Simulation summary

| formula | symmetry | case | method | remark | result |
|---|---|---|---|---|---|
| reaction Ti(CH3)2Cp2* → Ti(CH2)(CH3)Cp2* + H* on Si-terminated C54-TiSi2(111) precovered with 8.8 Si per nm² | - | 1.82 nm² cell | harmonic transition-state theory on r²SCAN+rVV10//rev-vdW-DF2 | the same calculation in rev-vdW-DF2 missed its lab check on clean surfaces' barriers; a pose with a barely broken bond is lower; an adsorbed state may be short-lived; the search may have missed a lower arrangement of the layer; only an estimate, as no saddle converged; may be too fast, as any rise to the separated fragments isn't counted | lg(k_fwd/s⁻¹) at 200 °C 8.1; lg(k_fwd/s⁻¹) at 300 °C 8.7; lg(k_fwd/s⁻¹) at 400 °C 9.1 |
| amorphous InGaZnO4 (cooled at 3 K/ps) | - | O atom (bonded to 2 In and 2 Ga; 2.84 Å from the defect) at an O vacancy with one H 2.9 Å away (charge -1; as H on metal; the missing O was bonded to 3 In; the metals nearest to the vacant site are In at 1.9 Å, In at 1.9 Å, In at 2.0 Å, Zn at 2.9 Å and Ga at 3.5 Å) | r2SCAN | such values missed their lab check; a learned potential made the glass; metals trap two of the electrons, and in HSE06 such forms are almost never as stable as charge +1; includes a lasting rearrangement of the glass | ¹⁷O NMR quadrupolar coupling parameter C_Q -3.80 MHz; η (EFG) 0.32 |
| wet-etch step in which HF in water breaks the Ge-O bond of the SiGe cluster model GeH2(SiH3)-OH | - | 3 further explicit waters, etchant at 1 mol/L, associative path | DLPNO-CCSD(T)/CBS//B3LYP-D4 plus ωB97M-V/SMD solvation | this method missed its lab check; the change with temperature is unreliable | log10 of the Eyring rate constant per bond (s⁻¹) at 80 °C and 1 M etchant -0.7 |
| Si-terminated IrSi(011) (axes b < a < c) with 5.1 Cl per nm² preadsorbed plus adsorbed atomic F | - | 1.57 nm² cell | r²SCAN+rVV10//rev-vdW-DF2 | the same calculation in rev-vdW-DF2 missed its lab check on clean surfaces | adsorption energy ΔE_ads (exothermic negative) -4.58 eV; E_ads − E_ads(clean surface), positive if weaker 0.91 eV |
| m-O2Zr | - | Al_{Zr}–Ca_{Zr}, charge -3, atom: Ca with 7 O at 2.22 to 2.49 Å, part of the defect | HSE06 ΔSCF on r²SCAN geometries | such values missed their lab check, which had only other elements | Ca 2p core-level binding energy shift relative to substitutional Ca on the Zr site in charge state -2 0.17 eV |
| thermal atomic layer deposition of Rh on Rh(211) using [RhCl(CO)2]2 and O3 | - | doses: 10 Pa for 2 s then 100 Pa for 10 s, with 5 s purges | a mean-field microkinetic model on rev-vdW-DF2 (worse than guessing on published processes) | this model missed its lab check; every site acts as a step edge in the model; the model has no sink for the precursor's carbon, so any that stays limits growth; crowding rests on a rough rule; saturation is unsure, as dense layers rebuild the surface; by-products leave only because the model's crowding weakens their binding; unlimited, CVD-like growth from an endless supply of gas | net areal density of Rh atoms added per cycle at 300 °C 15 atoms/nm²; net areal density of Rh atoms added per cycle at 400 °C 3200 atoms/nm² |
| SiO2 on strained Si0.75Ge0.25(001), lattice-matched in-plane to Si | - | Si dangling bond (backed by two Si and one Ge, a model of the Pb1 centre) with added SH near the interface, 1.0 Å into the Si0.75Ge0.25 from interface 1 | r2SCAN | one site in one model; the site was built around H, so may be tight; a lower structure may be missing; the passivant also bonds to other atoms; its depth differs with its charge; not checked against measurements | SH-radical binding energy (bound if >0), q = 0 before and after binding 2.32 eV; E_bind (> 0 for bound) with respect to free SH•, EF at VBM(Si0.75Ge0.25) 2.32 eV; binding energy (positive if bound) relative to a free SH radical, Fermi level at mid-gap of Si0.75Ge0.25 2.32 eV; SH dissociation energy to the free SH radical, Fermi level at the conduction-band edge of Si0.75Ge0.25 2.31 eV |
| Mo3Si | Pm-3n | free-standing 0.92 nm thick (100) film, 7 atomic layers, both faces Mo/Si-terminated, 300 K, current along the more conductive in-plane <100> axis | RPBE on rescaled r²SCAN geometries | not checked against measurements | ballistic conductance per unit width at E − EF = -0.2 eV 7.14 G₀/nm; ballistic conductance per unit width at E − EF = -0.1 eV 8.06 G₀/nm; ballistic conductance per unit width at E − EF = +0.1 eV 8.54 G₀/nm; ballistic conductance per unit width at E − EF = +0.2 eV 8.16 G₀/nm |
| interstitial H in amorphous In-W-Zn oxide (In:W:Zn = 3:1:2) | - | - | r2SCAN | a learned potential made the glass; not checked against measurements; the RPA puts such levels lower in energy; single trapped electrons weren't searched, and may be lower in hybrids | standard deviation across samples of the (+1/-1) charge transition level, using the most stable site for each charge state (hydride only for charge -1) 0.15 eV; standard deviation across samples of the thermodynamic (+1/-1) transition level, each charge state at its most stable site 0.26 eV |
| the reaction (CH3)3CNH2* → (CH3)3CNH* + H* on Hf/N-terminated HfN(100) | - | - | optB88-vdW//rev-vdW-DF2 | not checked against measurements | reaction energy for separately adsorbed reactants and products -0.58 eV |
| uncovered (0001) face of ruthenium | - | band of the bend of CH bonded to two C and Ru (the 6th highest in wavenumber of 6 such; 3 modes per cell) at the reacting site before the step C5H5* → C5H4* + H* (earlier: Cp is adsorbed alone), 1.0 nm² cell | r²SCAN+rVV10 | such values missed their lab check in r2SCAN+rVV10 | ν̃_harm of the band's lowest-wavenumber component 739 cm-1; ω_harm (highest mode of the band) 766 cm-1 |
| Pd2Si | P-62m | dissolved Cu, rich limits set by the pure elements or spontaneous vacancies, ignoring other compounds | RPBE on r²SCAN geometries | the same calculation in r2SCAN missed its lab check | equilibrium Ea for Pd-vacancy-assisted diffusion from the ground-state site, Pd-rich 3.60 eV; equilibrium Ea for Pd-vacancy-assisted diffusion from the ground-state site, Si-rich 1.23 eV |
| clean Al(111) single-crystal surface | - | ordered monolayer of the thiol C11H25NS (R-SH → RS* + ½ H2, R = 11-aminoundecyl), 4.15 molecules per nm², 2 per cell | optB88-vdW on rev-vdW-DF2 geometries | not checked against measurements; noisy by about 0.05 eV | work function of the bare surface 4.21 eV |
| SiH3CH3 adsorbed on the Cp-precovered, Co/Si-terminated CoSi(100) surface (1.9 Cp/nm²) | - | 1.56 nm² cell | rev-vdW-DF2 | it may split as it lands | minimum adsorbate–surface Si–Co distance 2.30 Å; nearest-neighbor distance from adsorbate Si to surface Si 2.73 Å; minimum adsorbate–surface H–Co distance 1.50 Å; C-H bond length of the adsorbed species 1.10 Å; C-Si bond length of the adsorbed species 1.89 Å; longest intra-adsorbate Si-H bond length 1.83 Å |
| Si–N bond-breaking reaction of Si(OH)2F-NHSiH3 (a cluster representing silicon nitride) with F⁻ and NH4⁺ in water | - | 3 further explicit waters, etchant at 1 mol/L, its parts already together, associative path | LC-ωPBE-D3(BJ)/SMD//B3LYP-D4 | this method missed its lab check | ΔG of the product complex vs. separated reactants (25 °C) -20.8 kJ mol⁻¹ |
| zinc-blende GaAs | F-43m | Mo on Ga's site, in its lowest form at each charge | HSE06 | the spin is unsure | ΔEf (q = 0) at a hydrostatic volume change ΔV/V0 = -1.5% 18 meV; ΔEf (q = 0) at a hydrostatic volume change ΔV/V0 = +1.5% -16 meV; formation energy relative to the unstrained crystal at -2% biaxial strain in the (001) plane, most stable orientation, defect charge 0 -11 meV; formation energy relative to the unstrained crystal at +2% biaxial strain in the (001) plane, most stable orientation, defect charge 0 -49 meV; formation enthalpy change of the defect in charge state 0 with uniaxial loading along [110] to -1% strain, preferred orientation -2 meV; formation enthalpy change of the defect in charge state 0 with uniaxial loading along [110] to +1% strain, preferred orientation -11 meV |
| hydroxylated β-Ga2O3(010) (5.8 terminal OH/nm², 5.8 bridging OH/nm²) | - | C atom (in C5H7O2; bonded to 3 H and C; 2.8 Å above the adsorbate-free surface's top heavy atom) of reacted acetylacetone (enol) (split into C5H7O2 (on Ga) and H (on O)), coverage 0.73 per nm² | HSE06 ΔSCF on r²SCAN+rVV10 geometries | not checked against measurements; other products may be lower | C 1s core-level shift with respect to C bound to 3 H and one C in gas-phase acetylacetone, 1.49 Å from its non-hydrogen neighbour -0.52 eV |
| water attack on the SiN_x model cluster SiF3-NHSiH3 in the aqueous phase with rupture of the Si–N bond | - | 2 further explicit waters, in pure water, associative path | LC-ωPBE-D3(BJ)/SMD//B3LYP-D4 | this method missed its lab check | Gibbs free energy of the third intermediate (adduct) relative to the separated reactants at 25 °C 15.4 kJ mol⁻¹; ΔG(isolated reactants → H-transfer TS4) at 25 °C 18.9 kJ mol⁻¹; Gibbs free energy of the fourth intermediate (adduct) relative to the separated reactants at 25 °C -19.3 kJ mol⁻¹; ΔG of the product complex vs. separated reactants (25 °C) -45.7 kJ mol⁻¹ |
| rhombohedral AlLaO3 | - | Sn_{Al}, net spin 1 μB at charge 0 and 0 μB at charge -1 | HSE06 | one charge is never the lowest (negative U); from an extrapolated curve; such barriers missed their lab check, and real ones can be far lower | classical electron capture barrier at charge 0 from the configuration coordinate diagram 0.08 eV; non-radiative electron-capture barrier by Marcus theory, starting from charge state 0 0.07 eV; Eb (Marcus), hole capture, q = -1 1.85 eV |
| Si0.5Ge0.5(100) dimer row with OH on Si and H on Ge in every dimer, alternating side to side | - | band of the Si-O stretch of OH bonded to Si (mixed with the bend of OH bonded to Si; motion of the slab's own bonds; the lower in wavenumber of 2 such; 2 modes per cell) at the reacting site before the step O-H* + Hf(NMe2)4 → O-Hf(NMe2)3* + HNMe2, 1.2 nm² cell | rev-vdW-DF2 | not checked against measurements; one random arrangement of the alloy | absolute IR intensity A per cell (E-field perpendicular to the surface) 140 km/mol |
| silicon-doped o-Hf0.75Zr0.25O2 (Pbcn), dopant content 3.12% of cation sites | - | stress-free, one quasi-random Hf23Zr8SiO64 cell | r²SCAN+rVV10 | - | Bader charge of Si (average) 3.31 e; Bader charge of Hf (average) 2.74 e; Bader charge of Zr (average) 2.71 e; Bader charge of O (average) -1.37 e |
| bare Ir(111) | - | band of the Ir-Si stretch of Si bonded to three C and Ir (mixed with the skeletal bend at Si bonded to three C and Ir; one mode per cell) at the reacting site after the step SiHMe3 → SiMe3* + H*, 1.0 nm² cell | r²SCAN+rVV10 | not checked against measurements; the product may have lower forms | absolute IR intensity A per cell (E-field perpendicular to the surface) 14 km/mol |
| ZrSiO4 | I41/amd | vacancy of Si, charge 0, spin 1, about C1 symmetry, nucleus: O with 1 O at 1.20 Å, part of the defect and with the most spin | r²SCAN on HSE06 geometries | a lower, rearranged state exists; the state is in doubt; in a test radical the isotropic part was over 25% off the all-electron value | isotropic hyperfine parameter a for ¹⁷O -62.7 MHz; ¹⁷O anisotropic HFCC A_aniso (A∥ = A_iso + 2A_aniso) 48.6 MHz |
| the reaction Mo((CH3)3CN)2(N(CH3)2)2* → Mo((CH3)3CN)2(N(CH3)2)* + N(CH3)2* on Mo(110) precovered with 2.3 (CH3)3CN per nm² | - | 1.75 nm² cell | harmonic transition-state theory on r²SCAN+rVV10//rev-vdW-DF2 | the same calculation in rev-vdW-DF2 missed its lab check on clean surfaces' barriers; may be too fast, as any rise to the separated fragments isn't counted | lg(k_fwd/s⁻¹) at 200 °C 7.8; lg(k_fwd/s⁻¹) at 300 °C 8.7; lg(k_fwd/s⁻¹) at 400 °C 9.3; decadic logarithm of the reactive sticking coefficient at 300 °C in the absence of blocking by the layer 0.0 |